{"formula": "splitting of a free WO2Br molecule into neutral WOBr and O fragments", "xc": "PBE0-D3(BJ)//ωB97X-D3(BJ)", "remark": "not checked against measurements", "D_0 [eV]": 6.92}
{"formula": "the gas-phase dissociation NiMe2 → NiMe + CH3", "xc": "r²SCAN-D4//ωB97X-D3(BJ)", "remark": "not checked against measurements; a ground state's spin is unsure", "D_0 [eV]": 1.93}
{"formula": "the gas-phase dissociation AlCl2(StBu) → AlCl2 + StBu", "xc": "ωB97M-V//ωB97X-D3(BJ)", "remark": "not checked against measurements", "D_0 [eV]": 3.90}
{"formula": "gas-phase dissociation CoCl(tmeda) → Co(tmeda) + Cl", "case": "tmeda: tetramethylethylenediamine", "xc": "r²SCAN-D4//ωB97X-D3(BJ)", "remark": "not checked against measurements; a ground state's spin is unsure", "D_0 [eV]": 5.12}
{"formula": "Pt(C2H4)(CO)2 → Pt(C2H4)(CO) + CO (gas phase)", "xc": "B2GP-PLYP-D3(BJ)//ωB97X-D3(BJ)", "remark": "not checked against measurements", "D_0 [eV]": 1.41}
{"formula": "gas-phase dissociation Ta(NtBu)H2 → TaH2 + NtBu", "xc": "PBE0-D3(BJ)//ωB97X-D3(BJ)", "remark": "not checked against measurements; a ground state's spin is unsure", "D_0 [eV]": 6.23}
{"formula": "the gas-phase dissociation Os(OH)4 → Os(OH)3 + OH", "xc": "ωB97M-V//ωB97X-D3(BJ)", "remark": "not checked against measurements; a ground state's spin is unsure", "D_0 [eV]": 3.08}
{"formula": "gas-phase dissociation ZnMe2(NCMe) → ZnMe2 + MeCN", "case": "NCMe: acetonitrile", "xc": "r²SCAN-D4//ωB97X-D3(BJ)", "remark": "not checked against measurements", "D_0 [eV]": 0.17}
{"formula": "the gas-phase dissociation HNEt2 → CH3CH2NHCH2 + CH3", "case": "parent molecule: diethylamine", "xc": "B2GP-PLYP-D3(BJ)//ωB97X-D3(BJ)", "remark": "not checked against measurements", "D_0 [eV]": 3.35}
{"formula": "Al(SiH3)Cl → AlCl + SiH3 (gas phase)", "xc": "PBE0-D3(BJ)//ωB97X-D3(BJ)", "remark": "not checked against measurements", "D_0 [eV]": 1.16}
{"formula": "gas-phase dissociation SiH3(StBu) → SiH3 + StBu", "xc": "B2GP-PLYP-D3(BJ)//ωB97X-D3(BJ)", "remark": "not checked against measurements", "D_0 [eV]": 3.56}
{"formula": "PH2(OH) → PH2 + OH (gas phase)", "xc": "B2GP-PLYP-D3(BJ)//ωB97X-D3(BJ)", "remark": "not checked against measurements", "D_0 [eV]": 3.70}
{"formula": "the gas-phase dissociation ZrF4(C2H4) → ZrF3(C2H4) + F", "xc": "ωB97M-V//ωB97X-D3(BJ)", "remark": "not checked against measurements", "D_0 [eV]": 6.03}
{"formula": "gas-phase dissociation SiMe3I → SiMe2I + CH3", "xc": "CCSD(T)//ωB97X-D3(BJ)", "remark": "not checked against measurements", "D_0 [eV]": 3.87}
{"formula": "the gas-phase dissociation Si(iPr)F2 → Si(iPr)F + F", "xc": "PBE0-D3(BJ)//ωB97X-D3(BJ)", "remark": "not checked against measurements", "D_0 [eV]": 5.25}
{"formula": "splitting of a free BFCl2 molecule into neutral BFCl and Cl fragments", "xc": "B2GP-PLYP-D3(BJ)//ωB97X-D3(BJ)", "remark": "not checked against measurements", "D_0 [eV]": 5.08}
{"formula": "gas-phase dissociation Hguan → CH3CHNC(N(CH3)2)NHCH(CH3)2 + CH3", "case": "parent molecule: N,N'-diisopropyl-N'',N''-dimethylguanidine", "xc": "r²SCAN-D4//ωB97X-D3(BJ)", "remark": "not checked against measurements", "D_0 [eV]": 2.80}
{"formula": "gas-phase dissociation 2-C4F6 → CF3CC + CF3", "case": "parent molecule: hexafluoro-2-butyne", "xc": "ωB97M-V//ωB97X-D3(BJ)", "remark": "not checked against measurements", "D_0 [eV]": 5.50}
{"formula": "splitting of a free CHCl2I molecule into neutral CHCl2 and I fragments", "xc": "CCSD(T)//ωB97X-D3(BJ)", "remark": "not checked against measurements", "D_0 [eV]": 1.85}
{"formula": "gas-phase dissociation SiF3(OtBu) → SiF3 + OtBu", "xc": "PBE0-D3(BJ)//ωB97X-D3(BJ)", "remark": "not checked against measurements", "D_0 [eV]": 5.23}
{"formula": "gas-phase dissociation CoCp(CO)(N2) → CoCp(CO) + N2", "xc": "r²SCAN-D4//ωB97X-D3(BJ)", "remark": "not checked against measurements; a ground state's spin is unsure", "D_0 [eV]": 0.76}
{"formula": "the gas-phase dissociation Ga(vinyl)3 → Ga(vinyl)2 + C2H3", "xc": "ωB97M-V//ωB97X-D3(BJ)", "remark": "not checked against measurements", "D_0 [eV]": 3.65}
{"formula": "gas-phase dissociation BMe3(PH3) → BMe3 + PH3", "xc": "r²SCAN-D4//ωB97X-D3(BJ)", "remark": "not checked against measurements", "D_0 [eV]": 0.08}
{"formula": "splitting of a free HC3N molecule into neutral NCCC and H fragments", "case": "parent molecule: cyanoacetylene", "xc": "ωB97M-V//ωB97X-D3(BJ)", "remark": "not checked against measurements", "D_0 [eV]": 5.92}